Ta2WCo9 (space group R3m) by PET-OMat-S (machine-learned potential) -> lowest optical phonon at the zone centre (negative if imaginary) 93.97 cm⁻¹
PtPdSi2 (space group Pmn2_1), biaxially strained by +2% in the (010) plane, cell otherwise fixed by r2SCAN meta-GGA -> mean distance to the nearest neighbour 2.434 Å, shortest distance from Pd to its first shell of neighbours 2.420 Å, longest distance from Pd to its first shell of neighbours 3.002 Å
SnGe2Si (space group Cm), +3% [100] uniaxial strain by HSE06 hybrid DFT -> calculated smallest direct gap 0.207 eV
Ga7AlSb3As5 (space group Cm) by MACE-MPA-0 (machine-learned potential) -> volume 25.9 Å³ per atom